Simulation summary

gas-phase reaction e + TiOF2 → TiF2 + O⁺ + 2e by ωB97M-V//ωB97X-D3(BJ) (remark: not checked against measurements) => thermochemical threshold energy at 0 K 20.29 eV